| formula | space group | case | theory | remark | isotropic hyperfine constant a_iso of ¹³⁹La [MHz] | b(¹³⁹La) (A∥ = a_iso + 2b) [MHz] |
|---|---|---|---|---|---|---|
| A-type La₂O₃ | - | N-N pair (N(O)–N(O)), charge -1, spin 1/2, on the O site with 6 La at a mean 2.73 Å and the O site with 4 La at a mean 2.39 Å, about Cs symmetry, nucleus: La with 6 O at 2.37 to 2.86 Å and 1 N at 2.39 Å, 5.08 Å from the atom with the most spin | HSE06 hybrid DFT | this charge is never the stable one; the isotropic part lacks core polarization | 21.7 | 1.69 |
| monoclinic O₂Zr | P2₁/c, No. 14 | La-La pair (La(Zr)–La(Zr)), charge -1, spin 1/2, about C1 symmetry, nucleus: La with 7 O at 2.25 to 2.44 Å, part of the defect, 4.38 Å from the atom with the most spin | PBEsol on HSE06 geometries | this charge is never the stable one; the isotropic part lacks core polarization | 7.24 | 6.52 |